Calculated properties

Task: estimate the HSE03 result for the NiCo3 (11-20) surface (space group No. 166) (3.7 Å thick).
Answer: density of states within about 0.2 eV of the Fermi level 0.185 states/eV per atom, spin polarisation near the Fermi level 15.30 % and largest spin moment on one atom 2.209 μB

Q: What does r2SCAN-L give for PdRhLaSi2 (space group No. 119)?
A: The density of states within about 0.2 eV of the Fermi level is 0.807 states/eV per atom.